Simulation summary

## Mg2SnSiO6 (R3), +2.4% uniaxial strain along [0001]
MACE-MPA-0+D3(BJ) (machine-learned potential) results
total energy per atom referenced to zero strain: 4.425 meV atom⁻¹
uniaxial stress (tension positive): 5.660 GPa